a-Si3N4 with 4.3 NH2/nm² and 4.3 NH/nm², reaction N-H* + HfCl4 → N-HfCl3* + HCl at a full inhibitor layer of 2,2,6,6-tetramethyl-3,5-heptanedione (enol) (bound by Hthd + NH2* → C11H19O2* + NH3; 1.7 per nm²), less one molecule per cell,, 1.16 nm² periodic slab, gas held at 10 Pa | transition-state theory on ωB97M-V//r2SCAN+rVV10 (remark: not checked against measurements; its edge-sharing tetrahedra may be unusually reactive; one patch of a glass that a learned potential made; the reference layer relaxed to a lower form; the slab has a lower form; with estimated vibrations) | Arrhenius activation energy of the reaction from the adsorbed state (250 °C): 1.27 eV | log10 of the rate constant of the reaction from the adsorbed state in s⁻¹ (250 °C): 0.9 | log10 of the reverse rate constant in s⁻¹ (250 °C): 10.7 | Arrhenius activation energy of desorption of the gaseous product (250 °C): 0.35 eV | log10 of the rate constant of desorption of the gaseous product in s⁻¹ (250 °C): 12.4 | log10 of the reaction probability per collision (250 °C): 0.0
methylated amorphous SiO2 (a model of SiOCH), with 2.8 Si-CH3 and 1.4 OH per nm², reaction O-H* + SiH3Cl → O-SiH3* + HCl, 1.45 nm² cell, gas at 10 Pa | transition-state theory on rev-vdW-DF2//r2SCAN+rVV10 (remark: this method missed its lab check on sticking probabilities; one patch of a glass that a learned potential made; the slab may have a lower form) | Arrhenius activation energy of the reaction from the adsorbed state (250 °C): 1.05 eV | log10 of the rate constant of the reaction from the adsorbed state in s⁻¹ (250 °C): 1.3 | log10 of the reverse rate constant in s⁻¹ (250 °C): 0.7 | log10 of the reaction probability per collision (250 °C): -10.9
bare (0001) face of ruthenium, reaction AlCl3 → AlCl2* + Cl*, 1.01 nm² periodic slab, gas held at 10 Pa | transition-state theory on rev-vdW-DF2//r2SCAN+rVV10 (remark: this method missed its lab check on sticking probabilities) | Arrhenius activation energy of the reaction from the adsorbed state (250 °C): 0.02 eV | log10 of the rate constant of the reaction from the adsorbed state in s⁻¹ (250 °C): 12.3 | log10 of the reverse rate constant in s⁻¹ (250 °C): 9.6 | log10 of the forward rate per site in s⁻¹, ignoring the reverse reaction (250 °C): 4.3
bare (110) face of tungsten, reaction Hf(NMe2)4 → C8H23HfN4* + H* (by C-H scission; Hf(NMe2)4 = tetrakis(dimethylamido)hafnium) at a full inhibitor layer of butyl(dimethylamino)dimethylsilane (bound by SiMe2(nBu)(NMe2) → SiC8H20N* + ½ H2; 2.0 per nm²), less one molecule per cell,, 1.48 nm² periodic slab, gas held at 10 Pa | transition-state theory on rev-vdW-DF2//r2SCAN+rVV10 (remark: not checked against measurements; with estimated vibrations) | Arrhenius activation energy of the reaction from the adsorbed state (250 °C): 0.63 eV | log10 of the rate constant of the reaction from the adsorbed state in s⁻¹ (250 °C): 2.5 | log10 of the reaction probability per collision (250 °C): -10.8
a-HfO2 slab with 6.7 surface OH per nm², reaction O-H* + RuO4 → O-RuO3(OH)*, 1.19 nm² periodic slab, gas held at 10 Pa | transition-state theory on r2SCAN+rVV10 (remark: this method missed its lab check on sticking probabilities; a structure isn't fully relaxed; one patch of a glass that a learned potential made) | Arrhenius activation energy of the reaction from the adsorbed state (250 °C): 1.23 eV | log10 of the prefactor of the reaction from the adsorbed state in s⁻¹ (250 °C): 11.4 | log10 of the rate constant of the reaction from the adsorbed state in s⁻¹ (250 °C): -0.4 | log10 of the forward rate per site in s⁻¹, ignoring the reverse reaction (250 °C): -4.3
a-Al2O3 slab with 7.2 surface OH per nm², reaction O-H* + MoO2Cl2 → O-MoO2Cl* + HCl at a full inhibitor layer of acetic acid (bound by AcOH + OH* → C2H3O2* + H2O; 5.4 per nm²), less one molecule per cell,, 1.11 nm² periodic slab, gas held at 10 Pa | transition-state theory on rev-vdW-DF2//r2SCAN+rVV10 (remark: not checked against measurements; one patch of a glass that a learned potential made; the reference layer relaxed to a lower form; the slab has a lower form; with estimated vibrations) | Arrhenius activation energy of the reaction from the adsorbed state (400 °C): 1.37 eV | log10 of the rate constant of the reaction from the adsorbed state in s⁻¹ (400 °C): 3.0 | log10 of the reverse rate constant in s⁻¹ (400 °C): 8.9 | Arrhenius activation energy of desorption of the gaseous product (400 °C): 0.37 eV | log10 of the rate constant of desorption of the gaseous product in s⁻¹ (400 °C): 12.8 | log10 of the reaction probability per collision (400 °C): -8.2
bare Cu(111), reaction C6H9* + H2 → hexyne + H* at a full inhibitor layer of 3-hexyne (bound by hexyne → C6H9* + ½ H2; 2.7 per nm²), 1.48 nm² cell, gas at 10 Pa | transition-state theory on r2SCAN+rVV10 (remark: this method missed its lab check on layers' densities and losses; a higher saddle may lie on the way) | Arrhenius activation energy of the reaction from the adsorbed state (250 °C): 0.52 eV | log10 of the prefactor of the reaction from the adsorbed state in s⁻¹ (250 °C): 11.6 | log10 of the rate constant of the reaction from the adsorbed state in s⁻¹ (250 °C): 6.7 | log10 of the reverse rate constant in s⁻¹ (250 °C): -1.2 | log10 of the reaction probability per collision (250 °C): -7.0
clean TiN (100) facet, reaction Hf(MeCp)2Me(OMe) → Hf(MeCp)2(OMe)* + Me* (Hf(MeCp)2Me(OMe) = methoxo(methyl)bis(methylcyclopentadienyl)hafnium), 1.16 nm² periodic slab, gas held at 10 Pa | transition-state theory on rev-vdW-DF2//r2SCAN+rVV10 (remark: this method missed its lab check on sticking probabilities; a higher saddle may lie on the way; crowded by its periodic images) | Arrhenius activation energy of the reaction from the adsorbed state (250 °C): 0.64 eV | log10 of the rate constant of the reaction from the adsorbed state in s⁻¹ (250 °C): 6.3 | log10 of the reverse rate constant in s⁻¹ (250 °C): 4.8 | log10 of the forward rate per site in s⁻¹, ignoring the reverse reaction (250 °C): -0.8